First-principles data

Q: What does MS-B86bl give for orthorhombic Nb3TiCN2 (space group Imm2)?
A: The density of states within about 0.2 eV of the Fermi level is 0.469 states/eV per atom.

Task: estimate the r2SCANh+SOC result for Pb3Sn2S3Se2 (space group R3m).
Answer: theoretical band gap 0.16 eV